N on O's site in InGaZnO4 [P2/m] (an ordered alloy) was studied in PBE0 (remark: N_O(+4) may not be converged), where its ε(4+/0) − Ev equals 1.43 eV. Within HSE, substitutional lithium on the zinc site in rhombohedral Ba3ZnPtO6 (barium zinc platinum oxide) [R-3c, #167] is found to have an ε(0/-) − Ev of 0.58 eV and an Ec − ε(0/-) of 3.73 eV. Within r²SCAN with HSE06 band edges, interstitial O in Ca2TiO4 [Pnma] is found to have an ε(+/0) − Ev of 0.86 eV, an Ec − ε(+/0) of 4.97 eV, an ε(0/-) − Ev of 2.40 eV, an Ec − ε(0/-) of 3.43 eV, an ε(-/2-) − Ev of 2.94 eV and an Ec − ε(-/2-) of 2.89 eV. Within HSE, interstitial O in Mg2SiO4 [Cmc21] is found to have an ε(2+/0) − Ev of 1.10 eV, an Ec − ε(2+/0) of 5.64 eV, an ε(0/-) − Ev of 2.53 eV, an Ec − ε(0/-) of 4.22 eV, an ε(-/2-) − Ev of 3.72 eV and an Ec − ε(-/2-) of 3.03 eV. Within r²SCAN+rVV10 with HSE06 band edges, substitutional promethium on the cadmium site in chalcopyrite cadmium germanium arsenide [I-42d, #122] (remark: 4f levels left out) is found to have an ε(+/0) − Ev of 0.52 eV and an Ec − ε(+/0) of 0.00 eV. An indium-on-nitrogen antisite in zincblende indium(III) nitride was studied in r²SCAN with HSE06 band edges (remark: further charges may be stable), where its ε(4+/3+) − Ev equals 0.38 eV, its Ec − ε(4+/3+) equals 0.09 eV, its ε(3+/2+) − Ev equals 0.42 eV, its Ec − ε(3+/2+) equals 0.05 eV, its ε(2+/+) − Ev equals 0.45 eV and its Ec − ε(2+/+) equals 0.02 eV. S vacancy in K3VO3S [P21/m] was studied in HSE (remark: further charges may be stable), where its ε(+/0) − Ev equals 2.61 eV and its Ec − ε(+/0) equals 1.73 eV. A pair made of substitutional nitrogen on the oxygen site and substitutional phosphorus on the silicon site in zircon-type hafnium orthosilicate was studied in r²SCAN (remark: N_O–P_Si(+5) may not be converged), where its ε(5+/2+) − Ev equals -0.03 eV. Within HSE, substitutional fluorine on the sulfur site in rhombohedral Sb2Te2S [R-3m, #166] is found to have an ε(+/0) − Ev of 0.46 eV and an Ec − ε(+/0) of 0.00 eV. Within r²SCAN with HSE06 band edges, a silver-site vacancy in trigonal BaAg2S2 (barium silver sulfide) [P-3m1, #164] is found to have an ε(0/-) − Ev of 0.04 eV and an Ec − ε(0/-) of 1.92 eV. Within HSE, Li on Cd's site in Cd4Te3Se [Pmm2] (site 1b at 0 0.5 0.04) (remark: further charges may be stable) is found to have an ε(0/-) − Ev of 0.04 eV and an Ec − ε(0/-) of 1.35 eV.